Calculated properties

ZrPtSe₄ [P2/m]
functional: SevenNet-0+D3(BJ) (machine-learned potential)
average volume per atom: 22 Å³ per atom

rhombohedral graphite (C) [R-3m], started as R-3m (form 2)
functional: LDA (VWN)
remark: doubtful: it includes the strain energy of another functional's geometry
ΔE (vs. P63/mmc phase): 0.22 meV/atom

Sn₂HgSeTe₂ [P-3m1], -1.5% isotropic strain within the (0001) plane
functional: PBE
(0001) out-of-plane strain: 2.108 %

Sn₂CGe [P-4m2], at p = 4 GPa
functional: PBE+D3(BJ)+SOC
average volume per atom: 21 Å³ per atom